r2SCAN+rVV10 with HSE06 band edges gives a zinc gallate (100)/molybdenum trioxide (100) junction a VBO (ZnGa2O4 relative to MoO3) of 0.166 eV and a CBO (ZnGa2O4 relative to MoO3) of 1.38 eV. r2SCAN+rVV10 with HSE06 band edges gives a ScNiSb(110)/copper indium diselenide (110) junction a VBO (ScNiSb relative to CuInSe2) of 1.21 eV and a CBO (ScNiSb relative to CuInSe2) of 0.831 eV. r2SCAN+rVV10 with HSE06 band edges gives P63/mmc BaAgSb(10-10) on Pm-3m BaSnO3(100) a VBO (BaAgSb relative to BaSnO3) of 3.28 eV and a CBO (BaAgSb relative to BaSnO3) of 1.05 eV. r2SCAN+rVV10 with HSE06 band edges predicts that Fdd2 Ag2O3(110) on P42/mnm TiO2(110) has a VBO (Ag2O3 relative to TiO2) of -0.619 eV and a CBO (Ag2O3 relative to TiO2) of -2.29 eV. r2SCAN+rVV10 with HSE06 band edges gives a CaMg2Sb2(0001)/Ba4As2O(101) junction a VBO (CaMg2Sb2 relative to Ba4As2O) of 0.741 eV and a CBO (CaMg2Sb2 relative to Ba4As2O) of 0.783 eV. r2SCAN+rVV10 with HSE06 band edges predicts that a NaScO2(0001)/trigonal silica(10-10) junction has a VBO (NaScO2 relative to SiO2) of 2.41 eV and a CBO (NaScO2 relative to SiO2) of 0.331 eV. r2SCAN+rVV10 with HSE06 band edges predicts that Pnma SrCaGe(001) on F-43m InP(111)B has a VBO (SrCaGe relative to InP) of 0.876 eV and a CBO (SrCaGe relative to InP) of 0.350 eV. r2SCAN+rVV10 with HSE06 band edges gives a BiAlO3(11-20)/copper gallium sulfide (110) junction a VBO (BiAlO3 relative to CuGaS2) of -2.14 eV and a CBO (BiAlO3 relative to CuGaS2) of -0.639 eV. r2SCAN+rVV10 with HSE06 band edges predicts that P63mc ZnS(0001)A [4H polytype] on F-43m GaP(111)B has a VBO (ZnS relative to GaP) of -0.694 eV and a CBO (ZnS relative to GaP) of 0.535 eV. In experiments on the interface of ZnS with GaP, the valence band offset is 0.83 eV (GaP's edge is the higher). r2SCAN+rVV10 with HSE06 band edges gives a Sr3P2O8(01-12)/indium phosphide (110) junction a VBO (Sr3P2O8 relative to InP) of -2.68 eV and a CBO (Sr3P2O8 relative to InP) of 3.47 eV. r2SCAN+rVV10 with HSE06 band edges predicts that a ZrGeTe4(010)/strontium fluoride (111) junction, fit 2 has a VBO (ZrGeTe4 relative to SrF2) of 4.64 eV and a CBO (ZrGeTe4 relative to SrF2) of -3.79 eV. r2SCAN+rVV10 with HSE06 band edges gives a sodium bismuthate (0001)/germanium(100) junction a VBO (NaBiO3 relative to Ge) of -3.34 eV and a CBO (NaBiO3 relative to Ge) of -1.37 eV. r2SCAN+rVV10 with HSE06 band edges predicts that a tellurium trioxide (01-12)/boron arsenide (110) junction has a VBO (TeO3 relative to BAs) of -2.36 eV and a CBO (TeO3 relative to BAs) of -0.971 eV. r2SCAN+rVV10 with HSE06 band edges gives I4mm Pb2ZrTiO6(110) [perovskite (100)] on Fm-3m GeTe(100) a VBO (Pb2ZrTiO6 relative to GeTe) of -1.12 eV. r2SCAN+rVV10 with HSE06 band edges gives a ScAl3N4(010) [wurtzite (11-20)]/NdRhO3(011) junction (remark: 4f levels left out) a VBO (ScAl3N4 relative to NdRhO3) of -0.865 eV and a CBO (ScAl3N4 relative to NdRhO3) of 1.91 eV. r2SCAN+rVV10 with HSE06 band edges predicts that an aluminum tetraoxycarbide (010)/indium phosphide (100) junction has a VBO (Al4CO4 relative to InP) of -2.10 eV and a CBO (Al4CO4 relative to InP) of 1.72 eV. r2SCAN+rVV10 with HSE06 band edges gives a cubic carbon(110)/ScNiSb(110) junction a VBO (C relative to ScNiSb) of -0.803 eV and a CBO (C relative to ScNiSb) of 4.14 eV. r2SCAN+rVV10 with HSE06 band edges predicts that P-3m1 CaMg2N2(0001) on Pn-3m SiC2N4(111) has a VBO (CaMg2N2 relative to SiC2N4) of 2.43 eV and a CBO (CaMg2N2 relative to SiC2N4) of 0.174 eV. r2SCAN+rVV10 with HSE06 band edges predicts that Cmcm InBr(110) on C2/c BiO2(11-1) has a VBO (InBr relative to BiO2) of 2.40 eV and a CBO (InBr relative to BiO2) of 1.40 eV. r2SCAN+rVV10 with HSE06 band edges predicts that a strontium sulfide (100)/hexagonal cadmium selenide (10-10) junction has a VBO (SrS relative to CdSe) of -0.776 eV and a CBO (SrS relative to CdSe) of 1.18 eV. r2SCAN+rVV10 with HSE06 band edges predicts that P-3m1 La2O3(0001) on I-42d CuGaSe2(101) has a VBO (La2O3 relative to CuGaSe2) of -1.60 eV and a CBO (La2O3 relative to CuGaSe2) of 2.31 eV. r2SCAN+rVV10 with HSE06 band edges predicts that an iron diphosphide (010)/vanadium pentoxide (001) junction has a VBO (FeP2 relative to V2O5) of 1.18 eV and a CBO (FeP2 relative to V2O5) of -0.0351 eV. r2SCAN+rVV10 with HSE06 band edges gives a calcium fluoride (111)/MgAl2Se4(0001) junction a VBO (CaF2 relative to MgAl2Se4) of -3.94 eV and a CBO (CaF2 relative to MgAl2Se4) of 3.60 eV. r2SCAN+rVV10 with HSE06 band edges predicts that a SrCaSn(001)/beryllium oxide (10-10) junction has a VBO (SrCaSn relative to BeO) of 5.36 eV and a CBO (SrCaSn relative to BeO) of -3.61 eV. r2SCAN+rVV10 with HSE06 band edges predicts that a manganese(II) fluoride (100)/dicalcium silicate (100) junction has a VBO (MnF2 relative to Ca2SiO4) of 0.767 eV and a CBO (MnF2 relative to Ca2SiO4) of -0.346 eV. r2SCAN+rVV10 with HSE06 band edges predicts that a SiGe(110)/ErAuSn(110) junction (remark: 4f levels left out) has a VBO (SiGe relative to ErAuSn) of -0.0619 eV and a CBO (SiGe relative to ErAuSn) of 0.919 eV. r2SCAN+rVV10 with HSE06 band edges predicts that a tetragonal zirconia(101)/indium monoselenide (0001) (P63/mmc) junction has a VBO (ZrO2 relative to InSe) of -2.19 eV and a CBO (ZrO2 relative to InSe) of 2.38 eV. r2SCAN+rVV10 with HSE06 band edges gives an InGaO3(0001)/lanthanum gallate (110) junction a VBO (InGaO3 relative to LaGaO3) of -1.72 eV and a CBO (InGaO3 relative to LaGaO3) of -3.92 eV. r2SCAN+rVV10 with HSE06 band edges gives a Ga2AsP(100) [zincblende (110)]/Ba2ZnN2(101) junction a VBO (Ga2AsP relative to Ba2ZnN2) of -0.683 eV and a CBO (Ga2AsP relative to Ba2ZnN2) of -0.107 eV. r2SCAN+rVV10 with HSE06 band edges gives F-43m ZnS(110) on Ia-3 Gd2O3(110) (remark: 4f levels left out) a VBO (ZnS relative to Gd2O3) of 1.58 eV and a CBO (ZnS relative to Gd2O3) of -0.412 eV. r2SCAN+rVV10 with HSE06 band edges gives Pmn21 Cu2HgSiS4(010) on Fm-3m LiI(111) a VBO (Cu2HgSiS4 relative to LiI) of 0.227 eV and a CBO (Cu2HgSiS4 relative to LiI) of -3.10 eV. r2SCAN+rVV10 with HSE06 band edges gives Fd-3m La2Zr2O7(110) on R-3c PrAlO3(11-20), fit 2 (remark: 4f levels left out) a VBO (La2Zr2O7 relative to PrAlO3) of 0.355 eV and a CBO (La2Zr2O7 relative to PrAlO3) of 0.458 eV.